When UNa2F8 (#139) (+3.6% biaxial strain in the (001) plane) is calculated with DFT-r2SCAN, the volume is 15.2 Å³/atom.
We ran DFT-r2SCAN on CoMoTi4 (#65) and found that its bulk modulus is 148 GPa.
When MnLaGe (#129) (-1% uniaxial strain along [001]) is calculated with BEEF-vdW, the volume is 21.5 Å³/atom.
We ran DFT-PBEsol on CeNiSi (I41md) and found that its elastic constant C33 is 173.2 GPa, its elastic constant C44 is 28.83 GPa, its Poisson's ratio (Hill average) is 0.388, its longitudinal speed of sound in a polycrystal is 4.715 km/s, its transverse speed of sound in a polycrystal is 2.020 km/s and its elastic Debye temperature is 258.6 K.
When Fe2S3 (C2/m) is calculated with DFT-r2SCAN, the net moment is 1.00 μB/atom.
We ran DFT-r2SCAN on Cd6MgSe5Te2 (#160) and found that its energy of formation is -0.76 eV/atom.
When Al4PtNiRh2 (#38) (at 10 GPa) is calculated with DFT-r2SCAN, the volume is 12.7 Å³/atom.
We ran GW (G0W0@HSE06) on BiK2SbO4 (#5) and found that its calculated smallest direct gap is 3.422 eV.
When C16H11IO (#1) is calculated with G0W0+BSE, the binding energy of the lowest direct exciton is 1.723 eV and the energy of the lowest bright exciton is 3.393 eV.
We ran PBEsol+D3(BJ) on sodium indate (#166) (-2.4% uniaxial strain along [1-100]) and found that its energy relative to the unstrained cell is 4.536 meV/atom and its uniaxial stress, positive in tension is -4.944 GPa.
When Ga2MnMo3C2 (#156) is calculated with PET-OMat-S (machine-learned potential), the energy of formation is -0.16 eV/atom.
We ran MACE-MPA-0 (machine-learned potential) on MgSnPbTe3 (#44) (+3% biaxial strain in the (100) plane) and found that its volume is 33.0 Å³/atom.